When interstitial H (charge 0; as H on metal; nearest metals Zn at 1.8 Å, Ga at 2.2 Å, Zn at 2.4 Å, Zn at 2.6 Å and Ga at 2.7 Å) in amorphous phase of InGaZnO₄ (3 K/ps quench) is calculated with HSE06 on r²SCAN geometries (remark: not checked against measurements; a learned potential made the glass; this form is never the stable one in HSE06), the RMS field spread σ_B of the whole In, Ga and H EPR hyperfine pattern about its center of gravity is 19.2 mT, the standard deviation σ of the entire In, Ga and H hyperfine pattern in ESR after removing the nucleus with the largest contribution is 5.6 mT and the spin participation number divided by the number of atoms in the cell (N ≈ 170) is 0.029.